Simulation summary

Crystal & Space group & System & Method & Result \\
\hline
rhombohedral NaTmS$_{2}$ & R-3m & (11-20) surface, d$_{slab}$ = 3.9 Å & MACE-MPA-0 (machine-learned potential) & surface energy σ 0.64 J m⁻² \\
monoclinic KNaZnSe$_{2}$ & C2/c & - & r2SCAN+D3(BJ) & heat of formation -1.15 eV atom⁻¹ \\